Calculated properties

According to r²SCAN ΔSCF on r²SCAN+rVV10 geometries, a surface Hf atom (bonded to 6 O, and to O of the adsorbate; 1.8 Å below the adsorbate-free surface's top heavy atom) beside intact adsorbed SiMe3(OH) on hydroxylated m-HfO2(-111) with terminal and bridging OH coverages of 2.3 and 2.3 nm⁻² (adsorption density 0.76 nm⁻²) (remark: its lab check passed, but had no case like this; its calibration, in a metal, may not carry over; less sure for a transition metal in a compound) has a binding energy E_b of the hafnium 4f7/2 level with respect to the vacuum level of the surface without adsorbates (calibrated to one measured line) of 21.52 eV.